{"formula": "α-cristobalite SiO2(101) surface with 4.9 single silanol groups per nm²", "case": "band of the rock of CH2 bonded to two C (mixed with the C-C stretch of CH2 bonded to two C; the 3rd highest in wavenumber of 5 such; one mode per cell) at the reacting site after the step O-H* + Ir(EtCp)(cod) → O-Ir(cod)* + EtCpH (cod = 1,5-cyclooctadiene), A_cell = 1.6 nm²", "xc": "r²SCAN+rVV10", "remark": "not checked against measurements; the product may have lower forms", "IR intensity per cell from the dynamic dipole normal to the surface [km/mol]": 2.2}
{"formula": "(2×1)-reconstructed Si(100) surface with each dimer atom capped by a single H", "case": "band of the C-C stretch of CH bonded to two C and Hf (mixed with the bend of CH bonded to two C and Hf; C-C stretch of CH3 bonded to C; the 3rd highest in wavenumber of 3 such; one mode per cell) at the reacting site after the step Si-H* + Hf(MeCp)2Me(OMe) → Si-Hf(MeCp)2(OMe)* + CH4, A_cell = 1.2 nm²", "xc": "r²SCAN+rVV10", "remark": "not checked against measurements; the product may have lower forms", "IR intensity per cell from the dynamic dipole normal to the surface [km/mol]": 0.0}
{"formula": "β-Si3N4(0001) with 6.0 NH2 and 6.0 NH per nm²", "case": "band of the rock of NH2 bonded to Si (5 modes per cell) at the reacting site before the step Mo(CO)6 → Mo(CO)5* + CO, 1.5 nm² cell", "xc": "DFT-PBEsol", "remark": "not checked against measurements", "IR intensity per cell from the dynamic dipole normal to the surface [km/mol]": 5.0}
{"formula": "OH-covered monoclinic HfO2(-111) (2.3 terminal OH nm⁻², 2.3 bridging OH nm⁻²)", "case": "band of the antisymmetric Hf-O stretch of O bonded to two Hf (mixed with the bend of OH bonded to two Hf; one mode per cell) at the reacting site after the step O-H* + HfCp2Cl2 → O-Hf(C5H5)2Cl* + HCl, A_cell = 1.3 nm²", "xc": "DFT-PBEsol", "remark": "not checked against measurements; the product may have lower forms", "IR intensity per cell from the dynamic dipole normal to the surface [km/mol]": 180}
{"formula": "a-InGaZnO4 with 6.9 surface OH sites per nm²", "case": "band of the Ga-O stretch of OH bonded to Ga and In (one mode per cell) at the reacting site after the step O-MoO2Cl* + H2O → O-MoO2(OH)* + HCl (earlier: MoO2Cl2 binds at O-H and loses Cl as HCl), A_cell = 1.2 nm²", "xc": "r²SCAN+rVV10", "remark": "not checked against measurements; one small patch, and a learned potential made the glass; the product may have lower forms", "IR intensity per cell from the dynamic dipole normal to the surface [km/mol]": 6.6}